Compound & Space group & Case & Method & Remark & Result \\
\hline
monoclinic ZrO2 & P21/c & (001) surface, 5.2 Å film & PBEsol & - & average nearest-neighbour interatomic distance 1.986 angstrom; film thickness (nucleus to nucleus) 4.469 angstrom; smallest interatomic separation 1.972 angstrom \\
Sc3GaN4 & #12 & (010)-oriented surface, film 6.2 angstroms in thickness & HSE06 & - & average nearest-neighbour interatomic distance 1.993 angstrom; film thickness (nucleus to nucleus) 4.987 angstrom; smallest interatomic separation 1.857 angstrom \\
LaBrI2 & #63 & isolated sheet, layer count 2 & HSE06+D3 & - & average nearest-neighbour interatomic distance 3.126 angstrom; thickness between the outermost atoms 11.33 angstrom; average layer-to-layer distance 7.112 angstrom \\
Ti5Ge & #65 & (010)-oriented surface, film 19.1 angstroms in thickness & r²SCAN & - & average nearest-neighbour interatomic distance 2.753 angstrom; film thickness (nucleus to nucleus) 16.93 angstrom; smallest interatomic separation 2.753 angstrom \\
Nb4AlSiC2 & #187 & (11-20)-oriented surface, film 7.8 angstroms in thickness & r²SCAN & - & average nearest-neighbour interatomic distance 2.263 angstrom; film thickness (nucleus to nucleus) 6.580 angstrom; smallest interatomic separation 2.056 angstrom \\
MgIrP & #14 & (010)-oriented surface, film 7.7 angstroms in thickness & r²SCAN & - & average nearest-neighbour interatomic distance 2.407 angstrom; film thickness (nucleus to nucleus) 6.466 angstrom; smallest interatomic separation 2.254 angstrom \\
Ta2W4Mo & #8 & (010)-oriented surface, film 6.7 angstroms in thickness & r²SCAN & - & average nearest-neighbour interatomic distance 2.702 angstrom; film thickness (nucleus to nucleus) 4.548 angstrom; smallest interatomic separation 2.650 angstrom \\
BaNiGe & #62 & (010)-oriented surface, film 4.2 angstroms in thickness & r²SCAN & - & average nearest-neighbour interatomic distance 2.492 angstrom; film thickness (nucleus to nucleus) 3.077 angstrom; smallest interatomic separation 2.227 angstrom \\
GaSnBi & #107 & (110)-oriented surface, film 12.2 angstroms in thickness & r²SCAN & - & average nearest-neighbour interatomic distance 2.958 angstrom; film thickness (nucleus to nucleus) 9.888 angstrom; smallest interatomic separation 2.780 angstrom \\
MnCoGa & #107 & (110)-oriented surface, film 8.3 angstroms in thickness & PBEsol & - & average nearest-neighbour interatomic distance 2.399 angstrom; film thickness (nucleus to nucleus) 6.737 angstrom; smallest interatomic separation 2.310 angstrom \\
InSnSe3 & #162 & isolated sheet, 1 ML & HSE06+D3 & - & average nearest-neighbour interatomic distance 2.595 angstrom; thickness between the outermost atoms 3.598 angstrom; unit-cell edge length a 6.780 angstrom \\
Ni2AuSn2Sb2 & #166 & (0001)-oriented surface, film 8.8 angstroms in thickness & r²SCAN & - & average nearest-neighbour interatomic distance 2.660 angstrom; film thickness (nucleus to nucleus) 7.072 angstrom; smallest interatomic separation 2.637 angstrom \\
MgYNi2Ga2 & #164 & (10-10)-oriented surface, film 7.2 angstroms in thickness & r²SCAN & - & average nearest-neighbour interatomic distance 2.461 angstrom; film thickness (nucleus to nucleus) 5.776 angstrom; smallest interatomic separation 2.282 angstrom \\
MgScPd4Sn2 & #166 & (11-20)-oriented surface, film 9.1 angstroms in thickness & r²SCAN & - & average nearest-neighbour interatomic distance 2.719 angstrom; film thickness (nucleus to nucleus) 7.122 angstrom; smallest interatomic separation 2.663 angstrom \\
Ti8Nb & #139 & (001)-oriented surface, film 8.0 angstroms in thickness & r²SCAN & - & average nearest-neighbour interatomic distance 2.741 angstrom; film thickness (nucleus to nucleus) 5.919 angstrom; smallest interatomic separation 2.699 angstrom \\
Ti5Pd3 & P4/mmm & (110) surface, 8.2 Å film & r²SCAN & - & average nearest-neighbour interatomic distance 2.658 angstrom; film thickness (nucleus to nucleus) 6.296 angstrom; smallest interatomic separation 2.624 angstrom \\
RuAs3 & #2 & (001)-oriented surface, film 19.3 angstroms in thickness & r²SCAN & - & average nearest-neighbour interatomic distance 2.405 angstrom; film thickness (nucleus to nucleus) 18.80 angstrom; smallest interatomic separation 2.334 angstrom \\
Y3PtPd2In3 & P-62m & (10-10) surface, 13.1 Å film & r²SCAN & - & average nearest-neighbour interatomic distance 2.833 angstrom; film thickness (nucleus to nucleus) 11.50 angstrom; smallest interatomic separation 2.777 angstrom \\
V3Mo4 & I4/mmm & (100) surface, 4.6 Å film & r²SCAN & - & average nearest-neighbour interatomic distance 2.527 angstrom; film thickness (nucleus to nucleus) 2.953 angstrom; smallest interatomic separation 2.496 angstrom \\
Lu2ZrO5 & Cmcm & (001) surface, 16.1 Å film & HSE06 & - & average nearest-neighbour interatomic distance 2.080 angstrom; film thickness (nucleus to nucleus) 14.35 angstrom; smallest interatomic separation 1.948 angstrom \\
NbAuAl & I4mm & (100) surface, 8.9 Å film & r²SCAN & - & average nearest-neighbour interatomic distance 2.615 angstrom; film thickness (nucleus to nucleus) 7.386 angstrom; smallest interatomic separation 2.554 angstrom \\
CsCl-type SmTl & - & (110)-oriented surface, film 11.0 angstroms in thickness & PBEsol & doubtful: the cells may differ in a second way, such as a distortion that only some of them made, so their differences needn't come from the stated change & average nearest-neighbour interatomic distance 3.323 angstrom; film thickness (nucleus to nucleus) 8.426 angstrom; smallest interatomic separation 3.276 angstrom \\
HfGeO4 & P21212 & (010) surface, 10.0 Å film & HSE06 & - & average nearest-neighbour interatomic distance 1.875 angstrom; film thickness (nucleus to nucleus) 9.062 angstrom; smallest interatomic separation 1.769 angstrom \\
Cd2GeSe4 & #121 & (101)-oriented surface, film 5.2 angstroms in thickness & HSE06 & - & average nearest-neighbour interatomic distance 2.410 angstrom; film thickness (nucleus to nucleus) 3.805 angstrom; smallest interatomic separation 2.323 angstrom \\